Simulation summary

formula, case, functional, remark, result
(111)-oriented Si slab with each top Si atom singly terminated by Cl, "one impact of a neutral 50 eV Ar atom, at normal incidence onto a 0 K slab, aimed 0.1 Å from the highest Si, flight line 0.10 Å from Cl (2.1 Å above the top) and 0.10 Å from Si (at the top), depth below the top host atom, heights above it negative", r2SCAN molecular dynamics, "one trajectory, not a mean", PE gain (t = 47.3 fs) 8.53 eV; PE gain (t = 72.2 fs) 25.07 eV; PE gain (t = 98.8 fs) 19.44 eV; PE gain (t = 123.9 fs) 22.42 eV; PE gain (t = 150.9 fs) 16.65 eV; PE gain (t = 177.9 fs) 14.22 eV
"fluorinated monoclinic HfO2(-111), with 18.3 F per nm², after adding 6.1 HF per nm²", "one impact of a neutral 50 eV Ar atom, along the surface normal, aiming point 0.1 Å from the uppermost Hf atom, trajectory missing F 1.6 Å above the top by 1.11 Å and F 1.2 Å above the top by 1.72 Å, 0 K slab, depth d > 0 below the host's highest atom, d < 0 above it", r2SCAN molecular dynamics, "the total energy wasn't well conserved; one trajectory, not a mean", PE gain (t = 0.8 fs) -0.02 eV; PE gain (t = 5 fs) 0.12 eV; PE gain (t = 9.2 fs) 1.55 eV; PE gain (t = 13.6 fs) 7.83 eV; PE gain (t = 18.5 fs) 11.56 eV; PE gain (t = 25.2 fs) 25.54 eV